Relaxed structures from a DFT study of Co on Ta's site at the ⟨100⟩ edge dislocation in Ta (Im-3m)

They can include metastable forms and reference structures, such as a clean host or a free molecule. Learned potentials proposed many of the starting structures, and made any amorphous part.

The defect in the dipole's cell (CoTa407), relaxed in PBEsol with the first 200 atoms held:
408
Lattice="28.0768 0 0 0.112 27.8346 2.3206 0 0 9.2825" pbc="T T T"
Ta 12.309 1.242 2.318
Ta 5.327 1.472 2.318
Ta 8.729 1.502 2.318
Ta 14.313 3.249 2.318
Ta 3.347 3.497 2.319
Ta 10.697 3.538 2.317
Ta 7.019 3.828 2.317
Ta 16.106 5.436 2.319
Ta 19.435 5.353 2.319
Ta 26.097 5.458 2.318
Ta 1.37 5.593 2.318
Ta 12.763 5.572 2.317
Ta 4.778 5.749 2.321
Ta 9.258 5.774 2.313
Ta 17.836 7.697 2.318
Ta 21.106 7.659 2.319
Ta 24.381 7.711 2.319
Ta 14.589 7.81 2.318
Ta 27.636 7.831 2.318
Ta 2.739 8.019 2.319
Ta 11.427 8.005 2.315
Ta 5.71 8.284 2.317
Ta 8.484 8.375 2.315
Ta 19.503 10.005 2.319
Ta 22.727 10.01 2.32
Ta 16.317 10.117 2.317
Ta 25.921 10.127 2.32
Ta 0.963 10.323 2.319
Ta 13.211 10.316 2.317
Ta 4.005 10.595 2.318
Ta 10.188 10.617 2.316
Ta 7.082 10.804 2.316
Ta 14.852 12.637 2.318
Ta 2.404 12.882 2.318
Ta 11.787 12.89 2.317
Ta 5.515 13.109 2.318
Ta 8.672 13.114 2.316
Ta 3.933 15.4 2.317
Ta 10.266 15.406 2.318
Ta 7.101 15.495 2.317
Ta 5.497 17.825 2.317
Ta 8.721 17.83 2.318
Ta 10.388 20.138 2.319
Ta 7.118 20.176 2.318
Ta 5.461 22.47 2.318
Ta 8.789 22.482 2.318
Ta 10.51 24.734 2.319
Ta 7.131 24.783 2.318
Ta 5.442 27.041 2.318
Ta 8.841 27.06 2.318
Ta 3.553 1.359 4.638
Ta 10.469 1.425 4.638
Ta 7.043 1.525 4.638
Ta 1.551 3.376 4.639
Ta 12.562 3.352 4.638
Ta 5.207 3.688 4.639
Ta 8.789 3.801 4.638
Ta 17.769 5.387 4.64
Ta 24.431 5.407 4.639
Ta 14.436 5.5 4.639
Ta 27.765 5.52 4.638
Ta 11.097 5.629 4.637
Ta 3.053 5.663 4.64
Ta 6.778 5.936 4.645
Ta 16.206 7.748 4.639
Ta 19.47 7.666 4.639
Ta 22.744 7.674 4.64
Ta 26.014 7.767 4.639
Ta 1.161 7.909 4.639
Ta 12.992 7.902 4.637
Ta 4.266 8.111 4.638
Ta 9.918 8.076 4.635
Ta 7.119 8.6 4.637
Ta 17.903 10.046 4.639
Ta 21.115 9.994 4.641
Ta 24.33 10.056 4.641
Ta 14.75 10.207 4.638
Ta 27.495 10.216 4.64
Ta 2.487 10.444 4.639
Ta 11.692 10.442 4.636
Ta 5.509 10.768 4.638
Ta 8.679 10.779 4.637
Ta 0.867 12.76 4.639
Ta 13.315 12.758 4.638
Ta 3.943 13.016 4.638
Ta 10.246 13.026 4.637
Ta 7.096 13.143 4.637
Ta 11.829 15.316 4.639
Ta 5.514 15.464 4.637
Ta 8.687 15.472 4.638
Ta 7.109 17.841 4.638
Ta 10.322 17.789 4.639
Ta 5.48 20.161 4.638
Ta 8.754 20.169 4.639
Ta 10.455 22.448 4.638
Ta 7.124 22.491 4.639
Ta 5.441 24.76 4.639
Ta 8.823 24.775 4.639
Ta 10.546 27.007 4.639
Ta 7.143 27.07 4.639
Ta 12.309 1.242 6.959
Ta 5.327 1.472 6.959
Ta 8.729 1.501 6.959
Ta 14.313 3.249 6.96
Ta 3.347 3.497 6.96
Ta 10.697 3.538 6.958
Ta 7.019 3.828 6.959
Ta 16.106 5.436 6.96
Ta 19.435 5.353 6.96
Ta 26.097 5.458 6.959
Ta 1.37 5.593 6.959
Ta 12.763 5.572 6.958
Ta 4.778 5.749 6.962
Ta 9.258 5.774 6.954
Ta 17.836 7.697 6.96
Ta 21.106 7.659 6.961
Ta 24.381 7.711 6.96
Ta 14.589 7.81 6.959
Ta 27.636 7.831 6.959
Ta 2.739 8.019 6.96
Ta 11.427 8.005 6.956
Ta 5.71 8.284 6.958
Ta 8.484 8.375 6.956
Ta 19.503 10.005 6.96
Ta 22.727 10.01 6.962
Ta 16.317 10.117 6.959
Ta 25.921 10.127 6.961
Ta 0.963 10.323 6.96
Ta 13.211 10.316 6.958
Ta 4.005 10.595 6.959
Ta 10.188 10.617 6.957
Ta 7.082 10.804 6.958
Ta 14.852 12.637 6.959
Ta 2.404 12.882 6.959
Ta 11.787 12.89 6.958
Ta 5.515 13.109 6.959
Ta 8.672 13.114 6.957
Ta 3.933 15.4 6.958
Ta 10.266 15.406 6.959
Ta 7.101 15.495 6.958
Ta 5.497 17.825 6.958
Ta 8.721 17.83 6.959
Ta 10.388 20.138 6.96
Ta 7.118 20.176 6.959
Ta 5.461 22.47 6.96
Ta 8.789 22.482 6.959
Ta 10.51 24.734 6.96
Ta 7.131 24.783 6.959
Ta 5.442 27.041 6.959
Ta 8.841 27.06 6.96
Ta 3.553 1.359 9.279
Ta 10.469 1.425 9.279
Ta 7.043 1.525 9.279
Ta 1.551 3.376 9.28
Ta 12.562 3.352 9.279
Ta 5.206 3.688 9.28
Ta 8.789 3.801 9.279
Ta 17.769 5.387 9.281
Ta 24.431 5.407 9.279
Ta 14.436 5.5 9.28
Ta 27.765 5.52 9.279
Ta 11.097 5.629 9.277
Ta 3.053 5.663 9.281
Ta 6.778 5.936 9.285
Ta 16.206 7.748 9.28
Ta 19.47 7.666 9.28
Ta 22.744 7.674 9.281
Ta 26.014 7.767 9.28
Ta 1.161 7.909 9.28
Ta 12.992 7.902 9.277
Ta 4.266 8.111 9.279
Ta 9.918 8.076 9.276
Ta 7.119 8.6 9.277
Ta 17.903 10.046 9.279
Ta 21.115 9.994 9.281
Ta 24.33 10.056 9.282
Ta 14.75 10.207 9.279
Ta 27.495 10.216 9.28
Ta 2.487 10.444 9.28
Ta 11.692 10.442 9.277
Ta 5.509 10.768 9.279
Ta 8.679 10.779 9.277
Ta 0.867 12.76 9.28
Ta 13.315 12.758 9.279
Ta 3.943 13.016 9.279
Ta 10.246 13.026 9.278
Ta 7.096 13.143 9.278
Ta 11.829 15.316 9.28
Ta 5.514 15.464 9.278
Ta 8.687 15.472 9.279
Ta 7.109 17.841 9.278
Ta 10.322 17.789 9.28
Ta 5.48 20.161 9.279
Ta 8.754 20.169 9.28
Ta 10.455 22.448 9.279
Ta 7.125 22.491 9.279
Ta 5.441 24.76 9.28
Ta 8.823 24.775 9.28
Ta 10.546 27.007 9.279
Ta 7.143 27.07 9.279
Ta 19.385 0.753 2.319
Ta 22.778 0.785 2.319
Ta 15.975 0.891 2.319
Ta 26.248 0.969 2.319
Ta 1.748 1.222 2.318
Ta 21.086 3.041 2.319
Ta 17.716 3.091 2.318
Ta 24.458 3.122 2.318
Ta 27.884 3.281 2.319
Ta 22.758 5.362 2.318
Ta 17.968 12.425 2.318
Ta 21.129 12.357 2.317
Ta 24.284 12.453 2.318
Ta 27.393 12.647 2.318
Ta 19.562 14.734 2.313
Ta 22.703 14.776 2.311
Ta 16.437 14.917 2.317
Ta 25.789 14.975 2.315
Ta 0.8 15.192 2.319
Ta 13.368 15.193 2.319
Ta 21.139 17.071 2.319
Ta 18 17.163 2.312
Ta 24.167 17.306 2.304
Ta 14.985 17.503 2.321
Ta 27.232 17.512 2.316
Ta 2.296 17.695 2.319
Ta 11.898 17.716 2.32
Ta 19.617 19.321 2.307
Ta 22.418 19.664 2.311
Ta 16.741 19.826 2.334
Ta 25.483 19.83 2.319
Ta 0.6 19.986 2.321
Ta 13.625 20.031 2.321
Ta 3.846 20.114 2.318
Ta 23.546 22.084 2.268
Ta 26.895 22.235 2.323
Ta 15.467 22.281 2.321
Ta 2.14 22.37 2.32
Ta 12.118 22.405 2.319
Ta 21.295 23.971 2.313
Ta 17.61 24.225 2.302
Ta 24.953 24.36 2.308
Ta 0.366 24.568 2.319
Ta 13.914 24.59 2.321
Ta 3.762 24.714 2.319
Ta 19.527 26.268 2.313
Ta 22.923 26.353 2.306
Ta 15.962 26.548 2.316
Ta 26.525 26.649 2.323
Ta 1.994 26.887 2.319
Ta 12.275 26.925 2.318
Ta 19.092 21.959 2.351
Ta 21.076 0.742 4.644
Ta 17.692 0.797 4.644
Ta 24.497 0.864 4.638
Ta 14.184 1.039 4.64
Ta 28.03 1.094 4.638
Ta 19.397 3.045 4.642
Ta 22.774 3.072 4.64
Ta 16.024 3.156 4.639
Ta 26.161 3.194 4.637
Ta 21.096 5.341 4.64
Ta 19.546 12.361 4.64
Ta 22.712 12.383 4.641
Ta 16.401 12.514 4.639
Ta 25.845 12.54 4.64
Ta 21.134 14.712 4.64
Ta 17.993 14.791 4.641
Ta 24.254 14.857 4.64
Ta 14.905 15.064 4.64
Ta 27.33 15.082 4.639
Ta 2.357 15.305 4.638
Ta 19.543 17.069 4.64
Ta 22.673 17.147 4.64
Ta 16.504 17.358 4.64
Ta 25.691 17.412 4.639
Ta 0.71 17.611 4.638
Ta 13.457 17.623 4.639
Ta 3.892 17.771 4.637
Ta 21.011 19.368 4.64
Ta 18.223 19.699 4.642
Ta 23.918 19.752 4.639
Ta 15.204 19.925 4.642
Ta 27.061 19.92 4.638
Ta 2.216 20.053 4.638
Ta 12.014 20.092 4.639
Ta 21.681 21.963 4.639
Ta 17.167 22.213 4.643
Ta 25.207 22.171 4.638
Ta 0.477 22.306 4.639
Ta 13.794 22.345 4.64
Ta 3.799 22.423 4.639
Ta 19.515 24.008 4.64
Ta 23.12 24.189 4.638
Ta 15.695 24.474 4.639
Ta 26.706 24.469 4.639
Ta 2.072 24.647 4.639
Ta 12.207 24.673 4.639
Ta 21.203 26.305 4.639
Ta 17.794 26.363 4.639
Ta 24.712 26.501 4.64
Ta 0.228 26.768 4.639
Ta 14.084 26.772 4.638
Ta 3.731 26.981 4.638
Ta 19.095 21.958 6.94
Ta 19.376 0.742 6.959
Ta 22.783 0.794 6.96
Ta 15.974 0.884 6.96
Ta 26.252 0.978 6.96
Ta 1.75 1.224 6.959
Ta 21.086 3.037 6.96
Ta 17.712 3.089 6.959
Ta 24.46 3.127 6.959
Ta 27.884 3.28 6.96
Ta 22.759 5.364 6.96
Ta 17.969 12.426 6.961
Ta 21.129 12.357 6.964
Ta 24.284 12.453 6.963
Ta 27.394 12.647 6.961
Ta 19.562 14.734 6.968
Ta 22.704 14.777 6.969
Ta 16.437 14.917 6.964
Ta 25.789 14.975 6.964
Ta 0.801 15.192 6.959
Ta 13.367 15.192 6.959
Ta 21.139 17.071 6.961
Ta 17.999 17.161 6.968
Ta 24.167 17.307 6.974
Ta 14.985 17.503 6.96
Ta 27.232 17.512 6.962
Ta 2.296 17.695 6.956
Ta 11.898 17.716 6.959
Ta 19.615 19.319 6.976
Ta 22.417 19.665 6.968
Ta 16.741 19.826 6.95
Ta 25.483 19.831 6.958
Ta 0.6 19.986 6.956
Ta 13.625 20.031 6.959
Ta 3.846 20.114 6.958
Ta 23.547 22.085 7.009
Ta 26.894 22.234 6.955
Ta 15.467 22.281 6.961
Ta 2.141 22.37 6.958
Ta 12.118 22.405 6.958
Ta 21.295 23.972 6.967
Ta 17.61 24.224 6.978
Ta 24.953 24.36 6.968
Ta 0.365 24.567 6.959
Ta 13.914 24.59 6.956
Ta 3.762 24.713 6.959
Ta 19.528 26.268 6.964
Ta 22.924 26.353 6.972
Ta 15.962 26.548 6.962
Ta 26.525 26.649 6.957
Ta 1.994 26.887 6.958
Ta 12.275 26.924 6.958
Ta 21.076 0.742 9.275
Ta 17.693 0.797 9.275
Ta 24.497 0.864 9.283
Ta 14.184 1.04 9.28
Ta 28.03 1.094 9.281
Ta 19.398 3.045 9.278
Ta 22.774 3.072 9.279
Ta 16.025 3.155 9.279
Ta 26.161 3.194 9.282
Ta 21.096 5.341 9.28
Ta 19.547 12.372 9.281
Ta 22.709 12.395 9.282
Ta 16.403 12.515 9.28
Ta 25.844 12.543 9.281
Ta 18 14.809 9.282
Ta 21.131 14.751 9.282
Ta 24.247 14.879 9.281
Ta 14.901 15.057 9.281
Ta 27.333 15.079 9.28
Ta 2.357 15.306 9.28
Ta 19.579 17.157 9.281
Ta 16.497 17.335 9.282
Ta 22.626 17.257 9.28
Ta 25.69 17.407 9.281
Ta 0.717 17.61 9.28
Ta 13.454 17.622 9.281
Ta 3.893 17.772 9.278
Ta 18.18 19.667 9.284
Ta 23.939 19.755 9.28
Ta 15.203 19.917 9.282
Ta 20.953 19.857 9.28
Ta 27.087 19.903 9.28
Ta 2.22 20.054 9.279
Ta 12.017 20.094 9.28
Co 22.244 21.942 9.278
Ta 17.157 22.201 9.283
Ta 25.288 22.16 9.279
Ta 0.486 22.307 9.281
Ta 13.793 22.339 9.281
Ta 3.797 22.423 9.28
Ta 19.595 23.861 9.281
Ta 23.134 24.208 9.28
Ta 15.665 24.468 9.28
Ta 26.721 24.483 9.281
Ta 2.076 24.649 9.28
Ta 12.207 24.672 9.28
Ta 17.804 26.322 9.28
Ta 21.197 26.259 9.28
Ta 24.728 26.523 9.281
Ta 0.231 26.774 9.28
Ta 14.073 26.773 9.279
Ta 3.731 26.981 9.279

The defect in the dipole's cell (CoTa407), relaxed in PBEsol with the first 194 atoms held:
408
Lattice="28.0768 0 0 0.112 27.8346 2.3206 0 0 9.2825" pbc="T T T"
Ta 19.383 0.775 2.318
Ta 22.782 0.793 2.319
Ta 15.951 0.914 2.319
Ta 26.24 0.953 2.319
Ta 17.715 3.101 2.318
Ta 21.093 3.052 2.319
Ta 24.468 3.122 2.318
Ta 14.313 3.249 2.318
Ta 27.883 3.274 2.318
Ta 3.347 3.497 2.319
Ta 10.697 3.538 2.317
Ta 7.019 3.828 2.317
Ta 16.106 5.436 2.319
Ta 19.435 5.353 2.319
Ta 22.764 5.365 2.319
Ta 26.097 5.458 2.318
Ta 1.37 5.593 2.318
Ta 12.763 5.572 2.317
Ta 4.778 5.749 2.321
Ta 9.258 5.774 2.313
Ta 17.836 7.697 2.318
Ta 21.106 7.659 2.319
Ta 24.381 7.711 2.319
Ta 14.589 7.81 2.318
Ta 27.636 7.831 2.318
Ta 2.739 8.019 2.319
Ta 11.427 8.005 2.315
Ta 5.71 8.284 2.317
Ta 8.484 8.375 2.315
Ta 19.503 10.005 2.319
Ta 22.727 10.01 2.32
Ta 16.317 10.117 2.317
Ta 25.921 10.127 2.32
Ta 0.963 10.323 2.319
Ta 13.211 10.316 2.317
Ta 21.123 12.34 2.32
Ta 17.958 12.429 2.319
Ta 24.292 12.435 2.32
Ta 19.552 14.721 2.321
Ta 22.71 14.726 2.319
Ta 21.143 17.031 2.32
Ta 19.74 19.46 2.322
Ta 22.514 19.551 2.32
Ta 18.967 22.061 2.325
Ta 23.446 22.086 2.318
Ta 21.206 24.007 2.319
Ta 19.495 26.333 2.319
Ta 22.897 26.362 2.319
Ta 17.678 0.828 4.639
Ta 21.081 0.765 4.639
Ta 24.498 0.855 4.64
Ta 19.401 3.06 4.639
Ta 22.783 3.075 4.639
Ta 16.023 3.164 4.639
Ta 26.164 3.188 4.639
Ta 1.551 3.376 4.639
Ta 12.562 3.352 4.638
Ta 5.207 3.688 4.639
Ta 8.789 3.801 4.638
Ta 21.1 5.344 4.639
Ta 17.769 5.387 4.64
Ta 24.431 5.407 4.639
Ta 14.436 5.5 4.639
Ta 27.765 5.52 4.638
Ta 11.097 5.629 4.637
Ta 3.053 5.663 4.64
Ta 6.778 5.936 4.645
Ta 16.206 7.748 4.639
Ta 19.47 7.666 4.639
Ta 22.744 7.674 4.64
Ta 26.014 7.767 4.639
Ta 1.161 7.909 4.639
Ta 12.992 7.902 4.637
Ta 4.266 8.111 4.638
Ta 9.918 8.076 4.635
Ta 7.119 8.6 4.637
Ta 17.903 10.046 4.639
Ta 21.115 9.994 4.641
Ta 24.33 10.056 4.641
Ta 14.75 10.207 4.638
Ta 27.495 10.216 4.64
Ta 19.537 12.363 4.64
Ta 22.71 12.371 4.641
Ta 16.396 12.52 4.639
Ta 25.858 12.526 4.64
Ta 21.129 14.691 4.641
Ta 17.979 14.809 4.641
Ta 24.281 14.818 4.64
Ta 19.545 17.056 4.641
Ta 22.715 17.067 4.64
Ta 21.105 19.235 4.641
Ta 21.446 21.899 4.638
Ta 19.435 24.034 4.64
Ta 23.018 24.146 4.639
Ta 21.181 26.31 4.64
Ta 17.755 26.41 4.64
Ta 24.671 26.476 4.64
Ta 19.383 0.775 6.96
Ta 22.782 0.793 6.96
Ta 15.951 0.914 6.96
Ta 26.24 0.953 6.96
Ta 17.715 3.101 6.96
Ta 21.093 3.052 6.96
Ta 24.468 3.122 6.959
Ta 14.313 3.249 6.96
Ta 27.883 3.274 6.959
Ta 3.347 3.497 6.96
Ta 10.697 3.538 6.958
Ta 7.019 3.828 6.959
Ta 16.106 5.436 6.96
Ta 19.435 5.353 6.96
Ta 22.764 5.365 6.96
Ta 26.097 5.458 6.959
Ta 1.37 5.593 6.959
Ta 12.763 5.572 6.958
Ta 4.778 5.749 6.962
Ta 9.258 5.774 6.954
Ta 17.836 7.697 6.96
Ta 21.106 7.659 6.961
Ta 24.381 7.711 6.96
Ta 14.589 7.81 6.959
Ta 27.636 7.831 6.959
Ta 2.739 8.019 6.96
Ta 11.427 8.005 6.956
Ta 5.71 8.284 6.958
Ta 8.484 8.375 6.956
Ta 19.503 10.005 6.96
Ta 22.727 10.01 6.962
Ta 16.317 10.117 6.959
Ta 25.921 10.127 6.961
Ta 0.963 10.323 6.96
Ta 13.211 10.316 6.958
Ta 21.123 12.34 6.962
Ta 17.958 12.429 6.96
Ta 24.292 12.435 6.961
Ta 19.552 14.721 6.962
Ta 22.71 14.726 6.961
Ta 21.143 17.031 6.961
Ta 19.741 19.461 6.963
Ta 22.515 19.551 6.961
Ta 18.966 22.062 6.966
Ta 23.446 22.086 6.959
Ta 21.206 24.007 6.961
Ta 19.495 26.333 6.96
Ta 22.897 26.362 6.96
Ta 17.678 0.828 9.28
Ta 21.081 0.765 9.28
Ta 24.498 0.855 9.281
Ta 19.401 3.06 9.28
Ta 22.783 3.075 9.28
Ta 16.023 3.164 9.28
Ta 26.164 3.188 9.28
Ta 1.551 3.376 9.28
Ta 12.562 3.352 9.279
Ta 5.206 3.688 9.28
Ta 8.789 3.801 9.279
Ta 21.1 5.343 9.28
Ta 17.769 5.387 9.281
Ta 24.431 5.407 9.279
Ta 14.436 5.5 9.28
Ta 27.765 5.52 9.279
Ta 11.097 5.629 9.277
Ta 3.053 5.663 9.281
Ta 6.778 5.936 9.285
Ta 16.206 7.748 9.28
Ta 19.47 7.666 9.28
Ta 22.744 7.674 9.281
Ta 26.014 7.767 9.28
Ta 1.161 7.909 9.28
Ta 12.992 7.902 9.277
Ta 4.266 8.111 9.279
Ta 9.918 8.076 9.276
Ta 7.119 8.6 9.277
Ta 17.903 10.046 9.279
Ta 21.115 9.994 9.281
Ta 24.33 10.056 9.282
Ta 14.75 10.207 9.279
Ta 27.495 10.216 9.28
Ta 19.537 12.363 9.281
Ta 22.71 12.371 9.282
Ta 16.395 12.52 9.279
Ta 25.858 12.526 9.28
Ta 21.129 14.691 9.282
Ta 17.979 14.809 9.282
Ta 24.282 14.818 9.281
Ta 19.545 17.056 9.282
Ta 22.715 17.067 9.281
Ta 21.105 19.235 9.282
Ta 21.447 21.899 9.277
Ta 19.435 24.034 9.281
Ta 23.018 24.146 9.28
Ta 21.181 26.31 9.28
Ta 17.755 26.41 9.281
Ta 24.671 26.476 9.281
Ta 1.741 1.213 2.318
Ta 12.308 1.241 2.317
Ta 5.327 1.469 2.32
Ta 8.729 1.498 2.32
Ta 4.005 10.597 2.318
Ta 10.188 10.619 2.316
Ta 7.081 10.804 2.317
Ta 14.848 12.64 2.318
Ta 27.407 12.644 2.319
Ta 2.406 12.887 2.318
Ta 11.784 12.896 2.317
Ta 5.514 13.107 2.317
Ta 8.672 13.112 2.316
Ta 16.435 14.947 2.319
Ta 25.823 14.954 2.32
Ta 0.827 15.201 2.319
Ta 13.366 15.205 2.319
Ta 3.942 15.409 2.317
Ta 10.257 15.416 2.317
Ta 7.101 15.487 2.317
Ta 18.033 17.218 2.32
Ta 24.222 17.24 2.319
Ta 15.006 17.522 2.32
Ta 27.268 17.515 2.319
Ta 2.315 17.716 2.318
Ta 11.896 17.726 2.319
Ta 5.505 17.838 2.317
Ta 8.713 17.843 2.317
Ta 16.793 19.83 2.322
Ta 25.49 19.816 2.319
Ta 0.602 20.003 2.319
Ta 13.622 20.024 2.319
Ta 3.872 20.124 2.318
Ta 10.359 20.137 2.317
Ta 7.118 20.173 2.317
Ta 26.864 22.239 2.319
Ta 15.45 22.261 2.319
Ta 2.145 22.368 2.319
Ta 12.099 22.39 2.317
Ta 5.47 22.456 2.318
Ta 8.78 22.467 2.317
Ta 17.523 24.296 2.319
Ta 24.881 24.336 2.318
Ta 0.353 24.554 2.318
Ta 13.899 24.579 2.318
Ta 3.769 24.704 2.319
Ta 10.497 24.725 2.319
Ta 7.132 24.795 2.318
Ta 15.909 26.589 2.319
Ta 26.49 26.617 2.319
Ta 1.99 26.874 2.318
Ta 12.268 26.914 2.318
Ta 5.442 27.041 2.318
Ta 8.841 27.06 2.318
Ta 14.158 1.056 4.639
Ta 28.019 1.076 4.639
Ta 3.552 1.355 4.639
Ta 10.471 1.422 4.638
Ta 7.042 1.519 4.638
Ta 2.487 10.446 4.64
Ta 11.692 10.444 4.637
Ta 5.509 10.771 4.64
Ta 8.679 10.781 4.638
Ta 0.87 12.764 4.639
Ta 13.312 12.762 4.639
Ta 3.945 13.022 4.639
Ta 10.243 13.033 4.638
Ta 7.095 13.151 4.637
Ta 14.904 15.081 4.64
Ta 27.363 15.078 4.64
Ta 2.375 15.317 4.64
Ta 11.821 15.324 4.64
Ta 5.517 15.474 4.643
Ta 8.684 15.482 4.644
Ta 16.53 17.394 4.641
Ta 25.739 17.391 4.638
Ta 0.739 17.624 4.641
Ta 13.465 17.633 4.641
Ta 3.913 17.79 4.643
Ta 7.108 17.834 4.624
Ta 10.301 17.801 4.645
Ta 23.959 19.725 4.639
Ta 18.305 19.761 4.642
Ta 15.228 19.933 4.641
Ta 27.066 19.925 4.639
Ta 2.233 20.067 4.64
Ta 11.995 20.084 4.64
Ta 17.123 22.208 4.64
Ta 25.175 22.172 4.638
Ta 0.473 22.309 4.642
Ta 13.774 22.328 4.64
Ta 3.818 22.414 4.646
Ta 10.431 22.434 4.644
Ta 7.126 22.493 4.628
Ta 15.653 24.481 4.639
Ta 26.681 24.456 4.638
Ta 2.073 24.637 4.641
Ta 5.449 24.746 4.649
Ta 12.189 24.661 4.641
Ta 8.817 24.762 4.648
Ta 0.215 26.751 4.64
Ta 14.056 26.773 4.639
Ta 3.73 26.972 4.639
Ta 10.543 26.999 4.639
Ta 7.143 27.062 4.638
Ta 5.522 20.157 4.687
Ta 8.711 20.165 4.688
Ta 1.741 1.213 6.959
Ta 12.307 1.241 6.959
Ta 5.327 1.469 6.957
Ta 8.729 1.498 6.957
Ta 4.004 10.598 6.959
Ta 10.188 10.62 6.958
Ta 7.081 10.806 6.958
Ta 14.85 12.639 6.959
Ta 27.405 12.643 6.96
Ta 2.407 12.889 6.96
Ta 11.783 12.898 6.958
Ta 5.516 13.117 6.959
Ta 8.67 13.123 6.957
Ta 16.436 14.946 6.961
Ta 25.822 14.954 6.96
Ta 0.828 15.202 6.96
Ta 13.366 15.206 6.96
Ta 3.946 15.42 6.958
Ta 10.252 15.429 6.959
Ta 7.1 15.515 6.958
Ta 18.035 17.218 6.961
Ta 24.221 17.239 6.96
Ta 15.011 17.521 6.96
Ta 27.263 17.513 6.96
Ta 2.318 17.716 6.959
Ta 11.891 17.727 6.96
Ta 5.535 17.881 6.958
Ta 8.679 17.889 6.958
Ta 16.794 19.831 6.963
Ta 25.489 19.817 6.96
Ta 0.588 20.003 6.96
Ta 13.636 20.025 6.961
Ta 3.842 20.119 6.959
Ta 10.389 20.134 6.959
Co 7.117 20.17 6.958
Ta 26.858 22.24 6.96
Ta 15.456 22.262 6.961
Ta 2.148 22.369 6.96
Ta 5.51 22.406 6.959
Ta 8.743 22.422 6.959
Ta 12.098 22.391 6.959
Ta 17.524 24.297 6.96
Ta 24.88 24.336 6.959
Ta 0.351 24.554 6.96
Ta 13.901 24.58 6.959
Ta 3.778 24.69 6.96
Ta 10.49 24.713 6.96
Ta 7.133 24.76 6.959
Ta 15.912 26.591 6.96
Ta 26.488 26.617 6.96
Ta 1.992 26.873 6.959
Ta 12.267 26.913 6.959
Ta 5.442 27.034 6.959
Ta 8.84 27.053 6.96
Ta 5.522 20.156 9.23
Ta 8.711 20.165 9.229
Ta 14.159 1.056 9.28
Ta 28.018 1.077 9.281
Ta 3.554 1.356 9.28
Ta 10.469 1.422 9.279
Ta 7.042 1.524 9.28
Ta 2.487 10.446 9.281
Ta 11.692 10.444 9.277
Ta 5.509 10.771 9.278
Ta 8.678 10.781 9.277
Ta 0.869 12.763 9.28
Ta 13.312 12.762 9.279
Ta 3.945 13.022 9.279
Ta 10.243 13.033 9.277
Ta 7.096 13.151 9.279
Ta 14.904 15.081 9.28
Ta 27.363 15.078 9.281
Ta 2.375 15.317 9.278
Ta 11.821 15.324 9.278
Ta 5.516 15.474 9.272
Ta 8.683 15.483 9.272
Ta 16.53 17.394 9.283
Ta 25.739 17.391 9.281
Ta 0.739 17.624 9.279
Ta 13.465 17.633 9.279
Ta 3.913 17.79 9.273
Ta 7.108 17.835 9.291
Ta 10.301 17.801 9.274
Ta 23.959 19.725 9.281
Ta 18.306 19.761 9.284
Ta 15.229 19.933 9.283
Ta 27.066 19.926 9.281
Ta 2.233 20.067 9.279
Ta 11.995 20.084 9.278
Ta 17.123 22.207 9.284
Ta 25.175 22.172 9.281
Ta 0.473 22.309 9.28
Ta 13.775 22.328 9.278
Ta 3.818 22.413 9.274
Ta 10.432 22.435 9.273
Ta 7.125 22.493 9.291
Ta 15.653 24.481 9.281
Ta 26.681 24.456 9.28
Ta 2.073 24.637 9.278
Ta 5.449 24.747 9.27
Ta 12.189 24.661 9.278
Ta 8.817 24.762 9.27
Ta 0.215 26.752 9.278
Ta 14.056 26.773 9.279
Ta 3.73 26.972 9.278
Ta 10.543 26.999 9.279
Ta 7.143 27.063 9.28
